Calculated properties

1. monoclinic Ca<sub>3</sub>Mg<sub>2</sub>Al<sub>4</sub>Si<sub>4</sub>As<sub>2</sub> (C2/m): Meep, on r2SCAN with the gap of HSE06 wire-grid extinction ratio (ER) at λ = 365 nm 58.8 dB, wire-grid polarizer transmittance at 365 nm 58 %
2. cubic CuTi<sub>6</sub>NbN<sub>8</sub> (Fm-3m): r²SCAN volume per atom 9.7 Å³/atom
3. orthorhombic ZrIr (Cmcm): r²SCAN magnetic moment 0.00 μB/atom
4. trigonal Ca<sub>2</sub>PbS<sub>3</sub> (P-3m1): r2SCAN+rVV10 minimum energy spacing between the highest and second-highest valence bands near the band edge 0.83 eV, hole effective mass in the lightest direction 0.57 mₑ, m<sub>h</sub>* along the heaviest direction 1.44 mₑ, absolute VBM offset between spin channels 0.00 eV, splitting between the top two valence bands at the VBM 1.14 eV, max(⟨m<sub>e</sub>*⟩, ⟨m<sub>h</sub>*⟩) 1.07 mₑ